tetragonal DyCu2Si2 (space group I4/mmm)
functional: PBEsol+SOC
total magnetic moment per atom: 0.9 μ_B/atom

tetragonal FrRb2VTe4 (space group I-42m)
functional: HSE06
average electron effective mass: 1.03 mₑ

Fe6InGaB (space group P-6), no spin
functional: HSE06
remark: doubtful: it includes the strain energy of another functional's geometry
relative energy vs. the run started from ferromagnetic order: 1928 meV per Fe atom

Ti2Se3Te (space group P-6m2)
functional: rev-vdW-DF2
volume per atom: 23 Å^3/atom

orthorhombic TiNiSi (space group Pnma), -2% uniaxial strain along [100]
functional: r2SCAN
electronic density of states near the Fermi level (within about 0.4 eV): 0.484 states/eV per atom
strain-induced change in total energy: 4.256 meV per atom
applied uniaxial stress (σ > 0 for tension): -5.094 GPa

orthorhombic RhFeBi2O8 (space group Cmmm)
functional: PBEsol
remark: doubtful
volume per atom: 12 Å^3/atom

delafossite silver indium oxide, [11-20], [0001] shear strain component = +2.4%
functional: BLYP+D3
average electron effective mass: 0.28 mₑ

tetragonal silver iron sulfide (AgFeS2) (space group I-4)
functional: PBEsol
E_f: -0.3 eV/atom

monoclinic ordered Ba0.5Sr0.5Mg2O3 (space group C2/m)
functional: PBEsol
crystal density: 4.729 g/cm^3
average nearest-neighbor distance: 2.222 angstrom
unit-cell parameter a: 17.12 angstrom
cell parameter along the b axis: 3.233 angstrom
c-axis lattice parameter: 5.613 angstrom
conventional unit cell angle β: 109.0 degrees

trigonal In2SnSTe2 (space group P3m1)
functional: r2SCAN+SOC
electronic density of states near the Fermi level (within about 0.2 eV): 0.262 states/eV per atom

3R-LaCuO2, +3% isotropic strain within the (11-20) plane
functional: HSE06
remark: doubtful
hole effective mass mh* harmonically averaged over directions: 2.758 mₑ

tetragonal KIn3Sb2Te2 (space group P-4m2)
functional: SCAN+rVV10
remark: doubtful: the gap is so narrow that the bands may be inverted
hole effective mass mh* harmonically averaged over directions: 0.413 mₑ